With r²SCAN, we obtain for Ca2NiSn3 (#8) a width of the hyperbolic region of 0.00 eV and an avg. Im ε_inter for λ from 800 to 2500 nm of 35.
With r²SCAN+rVV10, we obtain for YbRe2O8 (#164) an electron band mass of 1.30 mₑ.
Calculations on Ba6Pt2S (R-3) with r²SCAN yield a density of states at the Fermi energy of 0.78 per eV per atom.
With HSE06, we obtain for Magnéli phase V9O17 a theoretical band-gap energy of 0.88 eV.
Calculations on Ti6MnGa3 (#11) with r²SCAN yield a mean atomic volume of 15.4 Å^3/atom.
With r²SCAN, we obtain for NiZnSn (#216) an absorption cross section per unit volume of a small sphere in water from 400 to 700 nm of 18 μm²/μm³ and an absorption cross section per unit volume of a small sphere in water from 700 to 1350 nm of 4.3 μm²/μm³.
Calculations on La8RuRh2 (C2/m) with r²SCAN yield a shortest La–Ru bond length of 2.73 Å and a shortest La–Rh bond length of 2.80 Å.
Calculations on Ba3Ag2Te4 (#12) with r²SCAN+rVV10 yield an electron band mass of 0.55 mₑ.
With r²SCAN, we obtain for AcVO4 (#141) a mean Bader effective charge Q_B of Ac of 2.38 e, a mean Bader effective charge Q_B of V of 2.26 e and a mean Bader effective charge Q_B of O of -1.16 e.
Calculations on Sc3ZrRh4 (#166) with r²SCAN yield a mean atomic volume of 16.9 Å^3/atom.
With r²SCAN+rVV10, we obtain for Sn6AsTe3S2 (#12) a ħω_p of 3.61 eV, an RMS Fermi velocity of 6.78 ×10⁵ m/s, a product of electrical resistivity ρ and carrier mean free path λ of 27.4 ×10⁻¹⁶ Ω m², a smallest principal plasma frequency of 3.44 eV, a max. plasma freq. of 3.78 eV and a product of resistivity and electron mean free path along the most favourable axis of 25.1 ×10⁻¹⁶ Ω m².
Calculations on Tl2PbHgO2 (#11) with r²SCAN+rVV10 yield a mean Bader effective charge Q_B of Tl of 0.60 e, a mean Bader effective charge Q_B of Pb of 1.24 e, a mean Bader effective charge Q_B of Hg of -0.06 e and a mean Bader effective charge Q_B of O of -1.18 e.
Calculations on In7Ga3Sn2 (P2/m) with r²SCAN yield a mean Bader effective charge Q_B of In of 0.11 e, a mean Bader effective charge Q_B of Ga of -0.22 e and a mean Bader effective charge Q_B of Sn of -0.06 e.
Calculations on FeGa2SnO6 (#1) with r²SCAN+U shifted to the HSE06 gap yield a refractive index approximately perpendicular to (001) at a wavelength of 589 nm of 2.04, a real part of the refractive index at 589 nm with the electric field 10° off the a axis of 2.08 and an index of refraction at 589 nm along a principal axis tilted 24° from b of 2.08.
Calculations on Y3Ag (#71) with r²SCAN yield an Y 4d orbital occupancy per atom of 2.1, an occupied Y 4d band centre relative to E_F of -1.06 eV, an Ag 4d orbital occupancy per atom of 9.7 and an occupied Ag 4d band centre relative to E_F of -5.13 eV.
Calculations on Cs5BrCl4 (I4/m) with r²SCAN+rVV10 yield an EFG tensor eigenvalue V_zz for Br of -0.88 ×10²¹ V/m², an asymmetry parameter of the electric field gradient at Br of 0.00, a Br NQCC (absolute value) of 6.55 MHz, a Br NQR frequency ν_NQR (highest line) of 3.28 MHz, an EFG tensor eigenvalue V_zz for Cl of -0.23 ×10²¹ V/m² and an asymmetry parameter of the electric field gradient at Cl of 0.12.
Calculations on CsScV2O7 (C2) with r²SCAN shifted to the HSE06 gap yield a long-wavelength index of refraction of 1.81, an optical dielectric constant of 3.26, a real part of the complex refractive index at 589 nm of 1.85, a Δn (long-wavelength limit) of 0.135, a Δn(589 nm) of 0.152 and a ν_d of 28.
Calculations on LiAcSi (P63/mmc) with r²SCAN yield a partial DOS of Ac 6d states at E_F per eV and Ac atom of 0.16, a partial DOS of Ac 5f states at E_F per eV and Ac atom of 0.017 and a partial DOS of Si 3p states at E_F per eV and Si atom of 0.067.
With r²SCAN, we obtain for CaNpO2Br (#11) a mean atomic volume of 21.6 Å^3/atom.
With r²SCAN, we obtain for Sr2Ag6InGa (#12) a ħω_p of 3.85 eV, an RMS Fermi velocity of 6.70 ×10⁵ m/s, a product of electrical resistivity ρ and carrier mean free path λ of 23.6 ×10⁻¹⁶ Ω m², a smallest principal plasma frequency of 3.63 eV, a max. plasma freq. of 4.19 eV and a product of resistivity and electron mean free path along the most favourable axis of 20.1 ×10⁻¹⁶ Ω m².
With HSE06, we obtain for CaCePd2P2 (#164) a theoretical band-gap energy of 0.00 eV.
Calculations on C14H26CuO20S2 (#2) with r²SCAN+rVV10 yield an effective DOS N_v (T = 300 K) of 1.2e+21 per cm³, a separation of the two highest valence bands in the VBM spin channel of 0.00 eV and an energy spacing ΔE between the α- and β-spin valence-band tops of 0.00 eV.
With r²SCAN, we obtain for La3Rh4Ge4 (Immm) (remark: metallic, and in good metals electrons carry most of the heat) a Pugh's ratio B/G of 2.75, a longitudinal sound velocity of 4.62 km/s, a shear-wave speed c_s of 2.29 km/s, a mean sound velocity v_m of 2.57 km/s, a θ_Debye of 279 K and a κ_ph,min of 0.68 W/mK.
With r²SCAN, we obtain for TaNb6W5 (Immm) a CIE L* of 79, a CIE 1976 a* coordinate of 1, a CIE b* of 1 and a C* (CIELAB color) of 1.